| compound | case | method | remark | result |
|---|---|---|---|---|
| silicon (100) surface, initially bare with p(2×2) buckled dimers, after adsorption of 3.4 × 10¹⁴ HF molecules/cm² | in-plane supercell area: 1.18 nm2 | rev-vdW-DF2//r²SCAN+rVV10 | r2SCAN+rVV10 missed its lab check on level shifts | shift of the vacuum level from the unmodified surface (against the potential deep in the slab) 0.43 eV |
| the reaction AlH3Cl* → AlH3* + Cl* on Al-terminated RuAl(100) | - | optB88-vdW//rev-vdW-DF2 | the same calculation in rev-vdW-DF2 missed its lab check | activation barrier from the adsorbed reactant 0.64 eV |